First-principles data

We ran PBE+D3(BJ) on silica (space group Pna21) (+1.2% uniaxial strain along [001]) (remark: doubtful) and found that its hole conductivity effective mass (directional harmonic mean) is 3.917 m₀.

We ran GFN1-xTB (tight binding) on LiMo3S6 (space group P-3m1) and found that its bulk modulus B_0 is 56 GPa.

When WZ gallium arsenide (at 1 GPa) is calculated with GW (G0W0 from PBE), the calculated E_gap is 0.95 eV. Experimentally, GaAs (zincblende, F-43m) at ambient pressure has a band gap of 1.4 eV.

We ran GFN1-xTB (tight binding) on WMoSe4 (space group P-6m2) (+2% biaxial strain in the (0001) plane, other dimensions held) (remark: doubtful: it relaxed to a cell whose proportions differ from the given one's by over 8%; without LO-TO splitting) and found that its highest Γ-point phonon frequency is 296 1/cm.

We ran vdW-DF-cx on Ba3ZrSn2O9 (space group Cmmm) and found that its average volume per atom is 14.6 Å^3/atom.

When GeSi3O8 (space group C2/m) is calculated with HSE06@PBE, the calculated E_gap is 6.22 eV.

We ran PBEsol on LiBiV4O12 (space group P-1) (at 5 GPa) (remark: doubtful) and found that its CBM effective mass is 1.89 m₀.

We ran PBEsol on MgZnO2 (space group P4/mmm) and found that its average volume per atom is 9.5 Å^3/atom.